First-principles data

Y<sub>6</sub>C<sub>2</sub>NS<sub>3</sub> in C2/m | r2SCAN | Y 4d PDOS at E<sub>F</sub> (states/eV/Y atom): 0.26 | C 2p PDOS at E<sub>F</sub> (states/eV/C atom): 0.058 | N 2p PDOS at E<sub>F</sub> (states/eV/N atom): 0.032 | S 3p PDOS at E<sub>F</sub> (states/eV/S atom): 0.035